Compound & Space group & Case & Theory & Remark & DOS within ~0.2 eV of E$_{F}$ [states/eV per atom] & Maximum atom-resolved spin moment [μ_B] \\
\hline
trigonal PdNi$_{2}$(10-10) & P-3m1 & 4.6 Å thick & PBE & doubtful & 1.771 & 0.865 \\